We ran RPBE on off-center Cl on Si's site in CaSi2 in R-3m (the 6c Si site whose nearest neighbor is Si at 2.43 Å) (remark: not checked against measurements; it's magnetic in only some functionals) and found that its relative formation energy of Cl (most stable site = 0) under extreme Ca-rich conditions, at which a native defect forms at no energy cost is 0.34 eV, its relative formation energy of Cl (most stable site = 0) under extreme Si-rich conditions, at which a native defect forms at no energy cost is 1.50 eV and its formation energy above that of the most favorable Cl site, for chemical potentials at the middle of their allowed range is 0.34 eV.
We ran r²SCAN on Se incorporated on the N sublattice in gallium nitride GaN (charge-state-specific ground-state geometry) (remark: not checked against measurements) and found that its relaxation volume ΔV_rel of the +1 charge state, Fermi energy at the valence band edge is 16.7 Å³, its relaxation volume at charge +1, Fermi level at the bottom of the conduction band is 22.4 Å³, its gradient of formation energy against tensile biaxial strain, (001) plane, charge +1, p-type limit (EF at VBM) is -336 meV/% and its dE^f/dε under [100] uniaxial tension, charge state +1, EF = EV is -113 meV/%.